Computed values

| Crystal | Space group | System | Theory | Remark | Result |
|---|---|---|---|---|---|
| monoclinic F<sub>4</sub>K<sub>2</sub>O<sub>2</sub>Ru | C2/m | nitrogen-for-oxygen substitution, 1 in 8 | DFT (r2SCAN) | - | lattice constant a 9.681 Å; lattice constant b 5.933 Å; lattice constant c 4.624 Å; mean distance from the doped site to its nearest neighbour 1.656 Å; change in volume per atom 1.181 % |
| fergusonite YNbO4 | C2/c | - | SevenNet-0 (machine-learned potential) | - | bulk modulus 130 GPa |
| Ba2Sr2IrS6 | R32 | - | LAK | - | calculated band gap 0.0 eV |
| cubic CrNb(110) surface | Pm-3m | 8.7 Å film | r2SCAN+rVV10 | - | calculated band gap 0.0 eV |
| orthorhombic Br<sub>3</sub>K<sub>2</sub>Tl(001) surface | Immm | 7.0 Å film | LAK | doubtful: it includes the strain energy of another functional's geometry | surface energy 0.3 J/m² |
| cubic CSb<sub>2</sub>Ti<sub>6</sub> | Fm-3m | - | DFT (r2SCAN) | - | formation energy -0.6 eV per atom |
| orthorhombic Al<sub>6</sub>Co<sub>5</sub>Cu | Cmmm | - | DFT-PBEsol | - | density of states within about 0.4 eV of the Fermi level 0.545 states/eV per atom; spin polarisation near the Fermi level 6.17 %; largest spin moment on one atom 0.221 μB |
| tetragonal CdGaHgLiTe<sub>4</sub> | I-4 | - | PET-MAD-S 1.6 (machine-learned potential) | - | shear modulus (Hill average) 13.39 GPa; Young's modulus (Hill average) 35.37 GPa; highest zone-centre vibration of the computed cell 307.5 cm⁻¹; energy of mixing from LiHg2GaTe4 and LiCd2GaTe4 in the I-42m structure 0.589 meV/atom; Poisson's ratio (Hill average) 0.321; longitudinal speed of sound in a polycrystal 2.974 km/s |
| tetragonal AgCuGaInSe<sub>4</sub> | I-4 | zinc-for-copper substitution, 1 in 4 | hybrid DFT (HSE06) | - | calculated widest gap near the Fermi level 0.879 eV; calculated gap between filled and empty levels 0.000 eV |
| Ti3Ru2Sn3 | P-62m | - | MACE-MPA-0 (machine-learned potential) | - | volume 18 Å³ per atom |
| orthorhombic GeSi<sub>2</sub>Ti<sub>5</sub> | Fmmm | neutral interstitial nitrogen atom, 32-atom cell, from the pure elements | PET-OMat-S (machine-learned potential) | - | formation energy -1.0 eV |
| Sc3CuO | Cmcm | - | MACE-MPA-0 (machine-learned potential) | without LO-TO splitting | highest zone-center phonon frequency 326 cm⁻¹ |
| monoclinic Bi<sub>2</sub>Ir | C2/m | - | DFT-PBEsol | - | lattice constant a 12.92 Å; lattice constant b 4.104 Å; lattice constant c 5.865 Å; density 13.41 g/cm³; mean distance to the nearest neighbour 2.771 Å; β of the conventional cell 103.6 ° |
| orthorhombic B<sub>2</sub>Fe<sub>4</sub>MnP | Fmmm | chlorine-for-phosphorus substitution, 1 in 4 | DFT (r2SCAN) | doubtful | substitution energy 3.8 eV |
| orthorhombic Pd<sub>8</sub>PtSn<sub>2</sub> | Immm | - | MACE-MPA-0 (machine-learned potential) | - | shear modulus (Hill average) 41.90 GPa; Young's modulus (Hill average) 114.7 GPa; Poisson's ratio (Hill average) 0.369; longitudinal speed of sound in a polycrystal 4.192 km/s; transverse speed of sound in a polycrystal 1.911 km/s; elastic Debye temperature 249.9 K |
| orthorhombic HfO<sub>8</sub>SiSn<sub>2</sub> | Immm | - | TASK | - | mean electron effective mass 0.36 electron masses |